Calculated properties

Si-N cleavage reaction in the SiN_x wet etch by aqueous HF (model cluster Si(NHSiH3)F2-NHSiH3), with 3 extra explicit water molecules and 1 M etchant, via an associative route by LC-ωPBE-D3(BJ)/SMD//B3LYP-D4 (remark: this method missed its lab check) => ΔG(isolated reactants → TS3) at 25 °C with the Si-O bond forming in TS3 15.8 kJ/mol, free energy of adduct intermediate IM3 with respect to the isolated reactants at 25 °C -4.2 kJ/mol
aqueous cleavage of the Si-P bond of SiH2(OH)-PH2 (a cluster model of phosphorus-doped silicon) by F⁻ with NH4⁺, 3 more waters included explicitly, 1 mol dm⁻³ etchant with its components already associated, proceeds associatively by r²SCAN-D4/SMD//B3LYP-D4 (remark: this method missed its lab check; in ωB97M-V/SMD it lies below a neighboring minimum, so is no barrier from that side) => ΔG‡ for H transfer via TS3 measured from the separated reactants at 25 °C 17.2 kJ/mol
Si-N bond-breaking step in wet etching of SiCN (modeled by the SiF3-N(CH3)2 cluster) by liquid water, associative mechanism, in pure water, 3 extra water molecules treated explicitly by r²SCAN-D4/SMD//B3LYP-D4 (remark: this method missed its lab check; in ωB97M-V/SMD it lies below a neighboring minimum, so is no barrier from that side) => ΔG(TS3, 2 H transfers) vs. separated reactants at 25 °C 6.2 kJ/mol
the aqueous cleavage of the Si-N bond of Si(NH2)2-NH in the ring Si(NH2)2NH(SiH2NH)3 (a cluster model of silicon nitride) by water, 3 further explicit waters, in pure water, associative path by ωB97M-V/SMD//B3LYP-D4 (remark: this method missed its lab check; in ωB97M-V/SMD it lies below a neighboring minimum, so is no barrier from that side) => ΔG‡ for H transfer via TS3 measured from the separated reactants at 25 °C 40.6 kJ/mol
aqueous cleavage of the B-O bond of B(OH)F-OSi(OH)3 (a cluster model of borosilicate glass) by F⁻ with NH4⁺, 3 more waters included explicitly, 1 mol dm⁻³ etchant with its components already associated, proceeds associatively by r²SCAN-D4/SMD//B3LYP-D4 (remark: this method missed its lab check; no saddle was found, so a constrained structure stands in for it) => free energy of the third transition state (B-O bond breaking) with respect to the isolated reactants at 25 °C 39.3 kJ/mol
the aqueous cleavage of the Si-N bond of Si(NH2)(OH)2-NH2 (a cluster model of silicon nitride) by water (helped by H3PO4), 3 further explicit waters, etchant at 1 mol/L, associative path by ωB97M-V/SMD//B3LYP-D4 (remark: this method missed its lab check) => free energy of the third transition state (Si-N bond breaking) with respect to the isolated reactants at 25 °C -31.9 kJ/mol
the aqueous cleavage of the Si-Ge bond of SiH2F-GeH3 (a cluster model of SiGe) by F⁻, 3 further explicit waters, etchant at 1 mol/L, associative path by LC-ωPBE-D3(BJ)/SMD//B3LYP-D4 (remark: this method missed its lab check; no saddle was found, so a constrained structure stands in for it) => ΔG(isolated reactants → TS3) at 25 °C with the Si-O bond forming in TS3 58.2 kJ/mol
attack by two HF(aq) on the SiN_x model cluster Si(OH)F2-NHSiH3 with rupture of the Si–N bond, 3 more waters included explicitly, 1 mol dm⁻³ etchant with its components already associated, proceeds associatively by ωB97M-V/SMD//B3LYP-D4 (remark: this method missed its lab check; no saddle was found, so a constrained structure stands in for it) => free energy of the third transition state (Si-N bond breaking) with respect to the isolated reactants at 25 °C -2.1 kJ/mol
cleavage of the Ga–P bond by H3PO4 in water for the Ga(OH)2(H2O)-PH2 cluster model of GaP, 1 explicit waters added, 1 mol/L etchant, incoming group attaches to the metal first by r²SCAN-D4/SMD//B3LYP-D4 (remark: this method missed its lab check; in ωB97M-V/SMD it lies below a neighboring minimum, so is no barrier from that side; includes the metal's uptake of water; the metal may hold too few waters) => free energy of the third transition state (Ga-P bond breaking) with respect to the isolated reactants at 25 °C -35.0 kJ/mol
rupture of the Si–N linkage upon OH⁻ attack on SiF3–NHSiH3 (a molecular model of silicon nitride) in aqueous media, with 2 extra explicit water molecules and 1 M etchant, via an associative route by LC-ωPBE-D3(BJ)/SMD//B3LYP-D4 (remark: this method missed its lab check; in ωB97M-V/SMD it lies below a neighboring minimum, so is no barrier from that side) => ΔG(TS3, Si–N cleavage + H transfer) vs. separated reactants at 25 °C -30.2 kJ/mol
rupture of the Si–N linkage of Si(NHSiH3)(OH)2–NHSiH3 (a molecular model of silicon nitride) by HF and H3O⁺ acting together in water, 3 more waters included explicitly, 1 mol dm⁻³ etchant with its components already associated, proceeds associatively by ωB97M-V/SMD//B3LYP-D4 (remark: this method missed its lab check; no saddle was found, so a constrained structure stands in for it) => free energy of the third transition state (Si-N bond breaking) with respect to the isolated reactants at 25 °C -15.7 kJ/mol
aqueous SiH(SiH3)F-H + OH⁻ reaction (Si-H cleavage, Si cluster model), with 3 extra explicit water molecules and 1 M etchant, via an associative route by r²SCAN-D4/SMD//B3LYP-D4 (remark: this method missed its lab check; in ωB97M-V/SMD it lies below a neighboring minimum, so is no barrier from that side) => ΔG‡ for H transfer via TS3 measured from the separated reactants at 25 °C 1.6 kJ/mol